r2SCAN meta-GGA predicts that the point defect Ta<sub>Ge</sub> in rutile GeO<sub>2</sub> (minimum-energy configuration at every charge state) (remark: the supercell may bias an open shell's anisotropy; not checked against measurements) has a minimum principal component of the elastic dipole tensor for q = 0 (positive = expansive) of 7.0 eV, a P<sub>2</sub> (q = 0), elastic dipole tensor eigenvalue with P<sub>1</sub> ≤ P<sub>2</sub> ≤ P<sub>3</sub> (positive for expansion) of 14.6 eV and an elastic dipole tensor, max. principal value (q = 0, > 0 for expansion) of 22.0 eV.
DD-r²SCAN predicts that C on Si's site next to C on Si's site in 4H-SiC in P63mc (in its lowest form at each charge) (remark: not checked against measurements) has a minimum principal component of the elastic dipole tensor, charge state +1, Fermi level at the valence band maximum (positive for expansion) of -31.1 eV, an intermediate principal value of the elastic dipole tensor (positive = expansive) for charge state +1, Fermi level at the VBM of -25.9 eV and a maximum principal elastic dipole, charge +1, E<sub>F</sub> − E<sub>VBM</sub> = 0 (positive for expansion) of -10.2 eV.
r2SCAN meta-GGA gives the V<sub>Te</sub>–V<sub>Te</sub> center in ZnTe in F-43m, #216 (minimum-energy configuration at every charge state) (remark: not checked against measurements) a minimum principal component of the elastic dipole tensor, charge state +2, Fermi level at the valence band maximum (positive for expansion) of 3.5 eV, an intermediate principal value of the elastic dipole tensor (positive = expansive) for charge state +2, Fermi level at the VBM of 7.2 eV and a maximum principal elastic dipole, charge +2, E<sub>F</sub> − E<sub>VBM</sub> = 0 (positive for expansion) of 8.4 eV.
GGA-PBEsol predicts that the point defect Cr<sub>i</sub> in B1 MgO (in the energetically most favorable arrangement on its migration route) (remark: the supercell may bias an open shell's anisotropy; not checked against measurements) has a minimum principal component of the elastic dipole tensor, charge state +1, Fermi level at the valence band maximum (positive for expansion) of 19.1 eV, an intermediate principal value of the elastic dipole tensor (positive = expansive) for charge state +1, Fermi level at the VBM of 31.4 eV and a maximum principal elastic dipole, charge +1, E<sub>F</sub> − E<sub>VBM</sub> = 0 (positive for expansion) of 33.4 eV.
HSE06 hybrid DFT predicts that the O<sub>N</sub>–Ti<sub>Al</sub> center in 2H-AlN (minimum-energy configuration at every charge state) (remark: not checked against measurements) has a minimum principal component of the elastic dipole tensor for q = 0 (positive = expansive) of 2.4 eV, a P<sub>2</sub> (q = 0), elastic dipole tensor eigenvalue with P<sub>1</sub> ≤ P<sub>2</sub> ≤ P<sub>3</sub> (positive for expansion) of 8.6 eV and an elastic dipole tensor, max. principal value (q = 0, > 0 for expansion) of 11.5 eV.
HSE06 hybrid DFT gives the Zn<sub>Ga</sub>–Zn<sub>Ga</sub> center in hexagonal GaN (minimum-energy configuration at every charge state) (remark: not checked against measurements) a minimum principal component of the elastic dipole tensor, charge state -1, Fermi level at the valence band maximum (positive for expansion) of -0.3 eV, an intermediate principal value of the elastic dipole tensor (positive = expansive) for charge state -1, Fermi level at the VBM of 5.9 eV and a maximum principal elastic dipole, charge -1, E<sub>F</sub> − E<sub>VBM</sub> = 0 (positive for expansion) of 8.5 eV.
DD-r²SCAN predicts that the Ba<sub>Hf</sub>–C<sub>O</sub> center in m-HfO<sub>2</sub> (minimum-energy configuration at every charge state) (remark: not checked against measurements) has a minimum principal component of the elastic dipole tensor, charge state +2, Fermi level at the valence band maximum (positive for expansion) of 14.6 eV, an intermediate principal value of the elastic dipole tensor (positive = expansive) for charge state +2, Fermi level at the VBM of 24.2 eV and a maximum principal elastic dipole, charge +2, E<sub>F</sub> − E<sub>VBM</sub> = 0 (positive for expansion) of 35.5 eV.
HSE06 hybrid DFT gives the Bi<sub>Ge</sub>–P<sub>Ge</sub> center in diamond-cubic Ge in Fd-3m, #227 (minimum-energy configuration at every charge state) a minimum principal component of the elastic dipole tensor for q = 0 (positive = expansive) of 2.6 eV, a P<sub>2</sub> (q = 0), elastic dipole tensor eigenvalue with P<sub>1</sub> ≤ P<sub>2</sub> ≤ P<sub>3</sub> (positive for expansion) of 2.6 eV and an elastic dipole tensor, max. principal value (q = 0, > 0 for expansion) of 9.8 eV.
HSE06 hybrid DFT gives the N<sub>O</sub>–Si<sub>Y</sub> center in cubic Y<sub>2</sub>O<sub>3</sub> (minimum-energy configuration at every charge state) (remark: not checked against measurements) a minimum principal component of the elastic dipole tensor, charge state -2, Fermi level at the valence band maximum (positive for expansion) of -3.4 eV, an intermediate principal value of the elastic dipole tensor (positive = expansive) for charge state -2, Fermi level at the VBM of -1.0 eV and a maximum principal elastic dipole, charge -2, E<sub>F</sub> − E<sub>VBM</sub> = 0 (positive for expansion) of 12.6 eV.
r2SCAN meta-GGA gives the Au<sub>Si</sub>–B<sub>Si</sub> center in Si-I (minimum-energy configuration at every charge state) (remark: the spin is unsure; the pair may not be bound) a minimum principal component of the elastic dipole tensor, charge state -1, Fermi level at the valence band maximum (positive for expansion) of -9.1 eV, an intermediate principal value of the elastic dipole tensor (positive = expansive) for charge state -1, Fermi level at the VBM of -9.1 eV and a maximum principal elastic dipole, charge -1, E<sub>F</sub> − E<sub>VBM</sub> = 0 (positive for expansion) of -6.7 eV.
DD-r²SCAN predicts that the point defect Fe<sub>i</sub> in zinc-blende GaAs (minimum-energy configuration at every charge state) has a minimum principal component of the elastic dipole tensor, charge state +2, Fermi level at the valence band maximum (positive for expansion) of 7.2 eV, an intermediate principal value of the elastic dipole tensor (positive = expansive) for charge state +2, Fermi level at the VBM of 7.2 eV and a maximum principal elastic dipole, charge +2, E<sub>F</sub> − E<sub>VBM</sub> = 0 (positive for expansion) of 8.4 eV.
r2SCAN meta-GGA gives the Ga<sub>Al</sub>–La<sub>Al</sub> center in α-Al<sub>2</sub>O<sub>3</sub> (minimum-energy configuration at every charge state) (remark: the supercell may bias an open shell's anisotropy; not checked against measurements) a minimum principal component of the elastic dipole tensor, charge state +1, Fermi level at the valence band maximum (positive for expansion) of 29.2 eV, an intermediate principal value of the elastic dipole tensor (positive = expansive) for charge state +1, Fermi level at the VBM of 34.3 eV and a maximum principal elastic dipole, charge +1, E<sub>F</sub> − E<sub>VBM</sub> = 0 (positive for expansion) of 37.2 eV.
r2SCAN meta-GGA gives the point defect S<sub>i</sub> in anatase TiO<sub>2</sub> in I4<sub>1</sub>/amd, #141 (in the energetically most favorable arrangement on its migration route) (remark: not checked against measurements) a minimum principal component of the elastic dipole tensor, charge state +2, Fermi level at the valence band maximum (positive for expansion) of 10.9 eV, an intermediate principal value of the elastic dipole tensor (positive = expansive) for charge state +2, Fermi level at the VBM of 18.8 eV and a maximum principal elastic dipole, charge +2, E<sub>F</sub> − E<sub>VBM</sub> = 0 (positive for expansion) of 21.8 eV.
r2SCAN meta-GGA gives the Hf<sub>In</sub>–N<sub>O</sub> center in bixbyite In<sub>2</sub>O<sub>3</sub> (minimum-energy configuration at every charge state) (remark: not checked against measurements) a minimum principal component of the elastic dipole tensor for q = 0 (positive = expansive) of -0.3 eV, a P<sub>2</sub> (q = 0), elastic dipole tensor eigenvalue with P<sub>1</sub> ≤ P<sub>2</sub> ≤ P<sub>3</sub> (positive for expansion) of 0.1 eV and an elastic dipole tensor, max. principal value (q = 0, > 0 for expansion) of 1.2 eV.
DD-r²SCAN predicts that Si on In's site next to a vacancy of In in CuAu-I ordered InGaAs2 in P-4m2 (an ordered alloy, in its lowest form at each charge) (remark: the spin is unsure; not checked against measurements) has a minimum principal component of the elastic dipole tensor for q = 0 (positive = expansive) of -18.9 eV, a P<sub>2</sub> (q = 0), elastic dipole tensor eigenvalue with P<sub>1</sub> ≤ P<sub>2</sub> ≤ P<sub>3</sub> (positive for expansion) of -14.8 eV and an elastic dipole tensor, max. principal value (q = 0, > 0 for expansion) of -10.5 eV.
r2SCAN meta-GGA predicts that the P<sub>Si</sub>–V<sub>Zr</sub> center in ZrSiO<sub>4</sub> in I4<sub>1</sub>/amd, #141 (minimum-energy configuration at every charge state) (remark: not checked against measurements) has a minimum principal component of the elastic dipole tensor, charge state -1, Fermi level at the valence band maximum (positive for expansion) of -4.8 eV, an intermediate principal value of the elastic dipole tensor (positive = expansive) for charge state -1, Fermi level at the VBM of 6.3 eV and a maximum principal elastic dipole, charge -1, E<sub>F</sub> − E<sub>VBM</sub> = 0 (positive for expansion) of 11.5 eV.
DD-r²SCAN predicts that the S<sub>O</sub>–V<sub>Si</sub> center in α-quartz SiO<sub>2</sub> (minimum-energy configuration at every charge state) (remark: depends on the cell's size; not checked against measurements) has a minimum principal component of the elastic dipole tensor for q = 0 (positive = expansive) of -20.8 eV, a P<sub>2</sub> (q = 0), elastic dipole tensor eigenvalue with P<sub>1</sub> ≤ P<sub>2</sub> ≤ P<sub>3</sub> (positive for expansion) of 2.6 eV and an elastic dipole tensor, max. principal value (q = 0, > 0 for expansion) of 4.9 eV.
HSE06 hybrid DFT predicts that the Mg<sub>C</sub>–V<sub>C</sub> center in C in Fd-3m, #227 (minimum-energy configuration at every charge state) has a minimum principal component of the elastic dipole tensor, charge state -2, Fermi level at the valence band maximum (positive for expansion) of 1.2 eV, an intermediate principal value of the elastic dipole tensor (positive = expansive) for charge state -2, Fermi level at the VBM of 27.6 eV and a maximum principal elastic dipole, charge -2, E<sub>F</sub> − E<sub>VBM</sub> = 0 (positive for expansion) of 27.6 eV.
HSEsol predicts that the F<sub>O</sub>–V<sub>La</sub> center in rhombohedral perovskite LaAlO<sub>3</sub> (minimum-energy configuration at every charge state) (remark: rough, as the host's stress is far from linear; not checked against measurements) has a minimum principal component of the elastic dipole tensor, charge state -2, Fermi level at the valence band maximum (positive for expansion) of -7.6 eV, an intermediate principal value of the elastic dipole tensor (positive = expansive) for charge state -2, Fermi level at the VBM of 1.3 eV and a maximum principal elastic dipole, charge -2, E<sub>F</sub> − E<sub>VBM</sub> = 0 (positive for expansion) of 5.4 eV.
GGA-PBEsol gives the point defect Ge<sub>i</sub> in cuprite Cu<sub>2</sub>O (in the energetically most favorable arrangement on its migration route) (remark: a rival form or path lies close; not checked against measurements) a minimum principal component of the elastic dipole tensor, charge state +2, Fermi level at the valence band maximum (positive for expansion) of 8.8 eV, an intermediate principal value of the elastic dipole tensor (positive = expansive) for charge state +2, Fermi level at the VBM of 12.3 eV and a maximum principal elastic dipole, charge +2, E<sub>F</sub> − E<sub>VBM</sub> = 0 (positive for expansion) of 12.7 eV.
HSE06 hybrid DFT gives the Be<sub>B</sub>–C<sub>As</sub> center in c-BAs (minimum-energy configuration at every charge state) (remark: not checked against measurements) a minimum principal component of the elastic dipole tensor for q = 0 (positive = expansive) of -12.4 eV, a P<sub>2</sub> (q = 0), elastic dipole tensor eigenvalue with P<sub>1</sub> ≤ P<sub>2</sub> ≤ P<sub>3</sub> (positive for expansion) of -7.0 eV and an elastic dipole tensor, max. principal value (q = 0, > 0 for expansion) of -7.0 eV.
DD-r²SCAN predicts that the Al<sub>Zr</sub>–Ga<sub>Zr</sub> center in monoclinic ZrO<sub>2</sub> (minimum-energy configuration at every charge state) (remark: not checked against measurements) has a minimum principal component of the elastic dipole tensor, charge state -2, Fermi level at the valence band maximum (positive for expansion) of -19.9 eV, an intermediate principal value of the elastic dipole tensor (positive = expansive) for charge state -2, Fermi level at the VBM of -3.0 eV and a maximum principal elastic dipole, charge -2, E<sub>F</sub> − E<sub>VBM</sub> = 0 (positive for expansion) of -0.5 eV.
DD-r²SCAN gives the Be<sub>Ga</sub>–Ti<sub>Ga</sub> center in beta-Ga<sub>2</sub>O<sub>3</sub> in C2/m, #12 (minimum-energy configuration at every charge state) (remark: the supercell may bias an open shell's anisotropy; not checked against measurements) a minimum principal component of the elastic dipole tensor, charge state +1, Fermi level at the valence band maximum (positive for expansion) of -7.9 eV, an intermediate principal value of the elastic dipole tensor (positive = expansive) for charge state +1, Fermi level at the VBM of -7.0 eV and a maximum principal elastic dipole, charge +1, E<sub>F</sub> − E<sub>VBM</sub> = 0 (positive for expansion) of -2.3 eV.
GGA-PBEsol gives the point defect P<sub>Pt</sub> in fcc Pt (remark: this method missed its lab check) a lowest principal value of the force dipole tensor (positive when it dilates the crystal) of -0.7 eV, an intermediate eigenvalue of the elastic dipole tensor (positive for lattice expansion) of -0.7 eV and a highest principal component of the elastic dipole tensor, P<sub>max</sub> (positive for expansion of the host) of 2.4 eV.
GGA-PBEsol predicts that Mn on Ni's site next to a vacancy of Ni in Ni in Fm-3m (in the lowest form on its migration path) (remark: a rival form or path lies close; the same calculation in RPBE missed its lab check) has a lowest principal value of the force dipole tensor (positive when it dilates the crystal) of -3.9 eV, an intermediate eigenvalue of the elastic dipole tensor (positive for lattice expansion) of -2.7 eV and a highest principal component of the elastic dipole tensor, P<sub>max</sub> (positive for expansion of the host) of -2.0 eV.
DD-r²SCAN predicts that the Na<sub>Zn</sub>–Na<sub>Zn</sub> center in B4 ZnO (minimum-energy configuration at every charge state) (remark: not checked against measurements) has a minimum principal component of the elastic dipole tensor, charge state -1, Fermi level at the valence band maximum (positive for expansion) of 9.2 eV, an intermediate principal value of the elastic dipole tensor (positive = expansive) for charge state -1, Fermi level at the VBM of 12.1 eV and a maximum principal elastic dipole, charge -1, E<sub>F</sub> − E<sub>VBM</sub> = 0 (positive for expansion) of 12.5 eV.
HSEsol gives the B<sub>Si</sub>–O<sub>N</sub> center in Si<sub>2</sub>N<sub>2</sub>O in Cmc2<sub>1</sub>, #36 (minimum-energy configuration at every charge state) (remark: the supercell may bias an open shell's anisotropy; not checked against measurements) a minimum principal component of the elastic dipole tensor, charge state +1, Fermi level at the valence band maximum (positive for expansion) of -14.2 eV, an intermediate principal value of the elastic dipole tensor (positive = expansive) for charge state +1, Fermi level at the VBM of -9.0 eV and a maximum principal elastic dipole, charge +1, E<sub>F</sub> − E<sub>VBM</sub> = 0 (positive for expansion) of -0.2 eV.